Simulation summary

Formula & Space group & Method & Result \\
\hline
NpMn2Si2 & I4/mmm & DFT-r2SCAN & bare plasma frequency ω$_{pl}$ 1.51 eV; root mean square (RMS) electron velocity on the Fermi surface 2.41 ×10⁵ m/s; interconnect figure of merit ρλ 57.1 ×10⁻¹⁶ Ω m²; lowest plasma frequency ω$_{p}$ 1.49 eV; largest intraband plasma frequency 1.55 eV; ρ × λ (best axis) 55.1 ×10⁻¹⁶ Ω m² \\
Y$_{2}$Al$_{3}$Sn$_{4}$ & Cmce & DFT-r2SCAN & V/N 23.4 Å^3/atom \\